We ran r2SCAN on r2SCAN+rVV10 geometries on a surface Si atom (bonded to 3 Si, and to Si of the adsorbate; 1.5 Å below the adsorbate-free surface's top heavy atom) beside reacted Si2H6 (split into SiH3 (on Si) and H4OSi (with OH from the slab, with no bond to the surface)) on Si(100)-2×1 surface saturated with H–Si–Si–OH dimers, all oriented the same way within a row (surface concentration Γ = 0.85 nm⁻²) (remark: other products may be lower) and found that its Q_Bader of Si (ground state) is -0.05 e and its Bader charge on core-ionised Si, counting the hole's positive charge is -1.50 e.
We ran r2SCAN on r2SCAN+rVV10 geometries on a surface Si atom (bonded to 4 O; 2.2 Å below the adsorbate-free surface's top heavy atom) beside reacted RuO4 (turned into CH3O4Ru (with CH3 from the slab, on Si)) on non-crystalline SiO2 carrying 4.1 Si-CH3 terminations per nm² of surface (surface concentration Γ = 0.69 nm⁻²) (remark: one small patch, and a learned potential made the glass; other products may be lower) and found that its Q_Bader of Si (ground state) is 3.23 e and its Bader charge on core-ionised Si, counting the hole's positive charge is 3.49 e.
We ran r2SCAN on r2SCAN+rVV10 geometries on a surface Si atom (bonded to 3 Co and Si, and to Cl and Ti of the adsorbate; level with the adsorbate-free surface's top heavy atom) beside reacted TiCl4 (split into Cl3Ti (on Co and Si) and Cl (on Co and Si)) on uncovered (111) face of CoSi2 with a terminal silicon–cobalt–silicon trilayer (surface concentration Γ = 0.91 nm⁻²) (remark: other products may be lower) and found that its Q_Bader of Si (ground state) is 0.81 e and its Bader charge on core-ionised Si, counting the hole's positive charge is -0.12 e.
When the H–P complex (H_i–P_Si) in β-Si3N4 (q = 0) is calculated with r2SCAN, the atoms-in-molecules (AIM) charge of one silicon atom 3.3 Å from the defect's center is 3.09 e and the N Bader charge averaged over 2 atoms located 3.3 Å from the center of the defect is -2.30 e.